Within r2SCAN+rVV10, a full inhibitor layer of (3-aminopropyl)triethoxysilane (bound by APTES + H* → SiC7H18NO2* + C2H6O) on a-Al2O3 (7.2 OH/nm²) (supercell area 1.11 nm², surface density 0.9 molecules per nm²) (remark: one more molecule would fit; one patch of a glass that a learned potential made; the slab has a lower form) is found to have an average N-Al distance in the surface bonds of 2.04 angstrom, an average Si-O distance in the surface bonds of 1.59 angstrom, a mean Bader charge of the largest adsorbed fragment of a molecule of 0.85 e and a difference in cell dipole moment, inhibited minus uninhibited surface (positive if its positive end points outward) of 0.37 e Å.